Calculated properties

Within LDA, ordered Mg0.25Hg0.75Te in P-43m, cubic is found to have a ΔE_mix vs. F-43m HgTe and F-43m MgTe of 11.49 meV/atom.